First-principles data

[r2SCAN meta-GGA] NiAs-type ZrTe (P63/mmc): incompressibility = 99 GPa
[HSE06 hybrid DFT] Ni3AgCu2Al2 (Pmmm), on the lattice of Pt3AgCu2Al2: incompressibility = 71 GPa
[r2SCAN meta-GGA] D022 TaAl3 (I4/mmm): incompressibility = 144 GPa
[PET-MAD-S 1.6 (machine-learned potential)] Hg4SSe2Te (I-42m): incompressibility = 46 GPa
[r2SCAN+D3(BJ)] NbSn2Te3SSe2 (Cm): incompressibility = 27 GPa
[GGA-PBEsol] Ni4Cu5 (I4/mmm): incompressibility = 195 GPa
[r2SCAN+rVV10] NbF4 (I4/mmm): incompressibility = 57 GPa
[PET-OMat-S (machine-learned potential)] RuCoSi4 (R-3m): incompressibility = 152 GPa
[MACE-MPA-0 (machine-learned potential)] Zr5MoCu2 (I4/mmm): incompressibility = 100 GPa
[PET-OMat-S (machine-learned potential)] ScPtCuIn (F-43m): incompressibility = 119 GPa
[GGA-PBEsol] Nb2Al (I4/mmm): incompressibility = 160 GPa
[GGA-PBEsol] KNaMnH6 (P4/nmm): incompressibility = 19 GPa
[MACE-MPA-0 (machine-learned potential)] Pd2NiIn (P4/mmm), on the lattice of Pd2AuIn: incompressibility = 77 GPa
[PET-OMat-S (machine-learned potential)] MnCo2Pt4Ni (P2/m): incompressibility = 126 GPa
[GGA-PBEsol] ordered IrGa0.2Al0.8 (P4/mmm): incompressibility = 246 GPa
[HSE06 hybrid DFT] Co2Al2Si (P-3m1): incompressibility = 180 GPa